DFT results

crystal & symmetry & system & theory & result \\
\hline
rhombohedral MgZnSn₂O₆ & R3 & +2.4% (0001) biaxial strain & PBE+D3(BJ) & volume 12.1 Å³/atom \\
rhombohedral ZrSi₅N₈ & R3̄m & - & DFT-PBEsol & static dielectric constant 26.6 \\